Calculated properties

With ωB97X-D3(BJ), we obtain for the gas-phase MoH(O)2F + SiH4 ligand-exchange product complex before dissociation into MoH2(O)2 and SiH3F (spin multiplicity 1) a r_Si–F (bond formed during the reaction) of 1.65 Å and a Si–F Mayer BO (bond made in the reaction) of 0.87.
Calculations on the TS for the homogeneous vapor-phase exchange of ligands that converts PtF6 and SiH2Cl2 into PtClF5 and SiH2ClF (step 2 of 2 on the triplet surface) with ωB97X-D3(BJ) yield a r_Si–F (bond formed during the reaction) of 1.64 Å and a Si–F Mayer BO (bond made in the reaction) of 0.91.
Calculations on the third transition state in the aqueous cleavage of the Si-F bond of Si(OH)3-F by water (4 further explicit waters, in pure water, associative path; at this point: Si-F breaks) with B3LYP-D4/C-PCM yield a d(Si–F) for the bond to the leaving group of 2.260 Å and an imag. freq. (abs. value) of 181 1/cm.
Calculations on the transition state of the gas-phase ligand exchange IrH3F3 + SiH4 → IrH4F2 + SiH3F (quartet path, step 1 of 2) with ωB97X-D3(BJ) yield a r_Si–F (bond formed during the reaction) of 1.72 Å and a Si–F Mayer BO (bond made in the reaction) of 0.74.
With ωB97X-D3(BJ), we obtain for the TS for the homogeneous vapor-phase exchange of ligands that converts AlF3 and SiCl(CH3)3 into AlClF2 and SiF(CH3)3 (singlet pathway) a Si-F distance (forming bond) of 2.02 Å and a Si–F Mayer bond order (forming bond) of 0.40.
With B3LYP-D4/C-PCM, we obtain for the third transition state in the aqueous cleavage of the Si-F bond of Si(OH)3-F by acid hydrolysis with H3O⁺ (6 further explicit waters, etchant at 1 mol/L, associative path; at this point: Si-F breaks and 2 H transfers) a d(Si–F) for the bond to the leaving group of 2.162 Å and an imag. freq. (abs. value) of 179 1/cm.
With ωB97X-D3(BJ), we obtain for the gas-phase protolysis SiClF(CH3)2 + HF → SiClF2CH3 + CH4 a length of the newly formed Si–F bond in the first product of 1.59 Å, a Mayer bond order of the new Si-F bond in the first product of 1.15, a Hirshfeld stockholder charge on the first product's silicon atom of 0.51 e, a length of the newly formed H–C bond in the second product of 1.10 Å and a Mayer bond index for the H-C bond formed in the second product of 1.00.
Calculations on the TS for the homogeneous vapor-phase exchange of ligands that converts SiF4 and SiCl(CH3)3 into SiClF3 and SiF(CH3)3 (singlet pathway) with ωB97X-D3(BJ) yield a Si-F distance (forming bond) of 1.98 Å and a Si–F Mayer bond order (forming bond) of 0.43.
With ωB97X-D3(BJ), we obtain for the gas-phase RuH(O)F3 + SiH4 ligand-exchange product complex before dissociation into RuH2(O)F2 and SiH3F (spin multiplicity 1) a r_Si–F (bond formed during the reaction) of 1.62 Å and a Si–F Mayer BO (bond made in the reaction) of 0.96.